Computed values

formula, case, method, length of the new Sn-O bond in the product [Å]
"hydroxylated bixbyite In₂O₃(111), OH_br density = 3.4 nm⁻² (br = bridging)", "reaction O-H* + Sn(OMe)4 → O-Sn(OMe)3* + MeOH (first ligand exchange), 1.78 nm² supercell", r2SCAN+rVV10, 1.93